S7TeVW3 (#156) by LDA → average DOS within approximately ±0.4 eV of the Fermi level 0.214 states/eV per atom, spin polarization P close to the Fermi level -6.73 %, largest on-site spin moment 0.422 μ_B
La4Zn4Al3In (Pm), -0.75% uniaxial strain along [100] by r2SCAN+SOC → average DOS within approximately ±0.4 eV of the Fermi level 0.524 states/eV per atom
Cs3NiO2 (#136) by PBEsol → average DOS within approximately ±0.4 eV of the Fermi level 0.466 states/eV per atom, spin polarization P close to the Fermi level -97.82 %, largest on-site spin moment 0.747 μ_B
Nb6Mo5Ni (Immm) by PBEsol → average DOS within approximately ±0.4 eV of the Fermi level 0.728 states/eV per atom, Voigt–Reuss–Hill shear modulus 87.99 GPa, VRH Young's modulus 233.6 GPa, νH 0.327, longitudinal acoustic velocity (polycrystalline average) 6.008 km/s, polycrystalline shear wave velocity 3.044 km/s
GeO8V3 (#71) by r²SCAN → average DOS within approximately ±0.4 eV of the Fermi level 0.241 states/eV per atom, spin polarization P close to the Fermi level 99.83 %, largest on-site spin moment 1.089 μ_B
AgMgY2 (#46) by r²SCAN → average DOS within approximately ±0.4 eV of the Fermi level 0.872 states/eV per atom, ΔE relative to the P4mm configuration 12.94 meV/atom
Mn4P3 (#12), under 3 GPa pressure by PBEsol (remark: doubtful: the cells may be in different spin or electronic states, so their differences needn't come from the stated change) → average DOS within approximately ±0.4 eV of the Fermi level 0.883 states/eV per atom, spin polarization P close to the Fermi level 8.89 %, largest on-site spin moment 1.819 μ_B
Hg6PbTe8Zn (#6) by PBEsol → average DOS within approximately ±0.4 eV of the Fermi level 0.135 states/eV per atom